defect complex of an oxygen vacancy and an added nitrogen atom near the a-HfO2/a-SiO2 heterointerface, depth in a-HfO2 = 5.5 Å, relative to interface 1 by DFT-HSE06 (remark: one site in one model; the defect moves or rebonds away from this site; this method missed its lab check) -> isotropic N-14 hyperfine coupling constant of the atom with the largest spin density, charge state +4 37.4 MHz